First-principles data

Within vdW-DF2, Fe4P5O13 in P-1 (remark: not the ground state; doubtful: the cells may be in different spin or electronic states, so their differences needn't come from the stated change) is found to have a magnetic moment of 0.8 μB per atom.